{"compound": "C14H12FeN2O6", "space_group": "C2/c", "method": "r2SCAN+rVV10", "EFG V_zz (N) [×10²¹ V/m²]": -7.51, "asymmetry parameter η of the N EFG tensor": 0.22, "size of the N NMR quadrupolar coupling C_Q [MHz]": 3.71, "highest ν_NQR(N) [MHz]": 2.99, "EFG V_zz (Fe) [×10²¹ V/m²]": 16.4, "asymmetry parameter η of the Fe EFG tensor": 0.14}